Compound  Symmetry  Case  Theory  Remark  Result
rutile (titanium dioxide)  -  complex of fluorine replacing oxygen and fluorine replacing oxygen, charge 0, spin 1, about C2 symmetry, nucleus: Ti with 6 O at 1.87 to 2.03 Å, 2.87 Å from the atom with the most spin, mean of 2 alike  HSE06  hardly checked against measurements for such a metal; much of the isotropic part may be the PAW potential's error; the orbital term is left out, and may be large  A_iso(⁴⁷Ti) 0.69 MHz
HfZrO4  Pc  La on Zr's site next to Ti on Hf's site, polar orthorhombic phase, Hf and Zr in alternate (001) planes, charge 0, spin 1/2, about C1 symmetry, nucleus: Ti with 7 O at 1.82 to 2.59 Å, part of the defect, 2.59 Å from the atom with the most spin  DD-PBE0 on HSE06 geometries  transition-metal guests' couplings missed their lab check; a lower, rearranged state exists  A_iso(⁴⁷Ti) 1.91 MHz; ⁴⁷Ti anisotropic hyperfine coupling b (A∥ = a + 2b) 0.26 MHz
cubic indium oxide  -  complex of nitrogen replacing oxygen and titanium replacing indium, charge +3, spin 1/2, on the In site with 6 O at a mean 2.19 Å, about C1 symmetry, nucleus: Ti with 5 O at 1.94 to 2.00 Å and 1 N at 1.97 Å, part of the defect, 1.97 Å from the atom with the most spin  r²SCAN on HSE06 geometries  transition-metal guests' couplings missed their lab check; in a test radical the isotropic part was over 25% off the all-electron value  A_iso(⁴⁷Ti) 5.42 MHz; ⁴⁷Ti anisotropic hyperfine coupling b (A∥ = a + 2b) 0.33 MHz
4H-silicon carbide  -  complex of titanium replacing silicon and the carbon self-interstitial, 4H polytype, charge -1, spin 1/2, on the quasi-cubic site of Si, about Cs symmetry, nucleus: Ti with 5 C at 1.91 to 2.09 Å, part of the defect, 1.91 Å from the atom with the most spin  PBEsol on HSE06 geometries  transition-metal guests' couplings missed their lab check; much of the isotropic part may be the PAW potential's error; the orbital term is left out, and may be large  A_iso(⁴⁷Ti) 7.03 MHz